Computed values

Compound	Space group	Case	Theory	Net spin on the atom (in its Voronoi cell) [electrons]
diamond cubic Si	Fd-3m	C on Si's site next to interstitial C, charge -1, spin 1/2, about C2v symmetry, nucleus: Si with 4 Si at 2.34 to 2.36 Å, 3.43 Å from the atom with the most spin, mean of 4 alike	DD-PBE0 on HSE06 geometries	0.028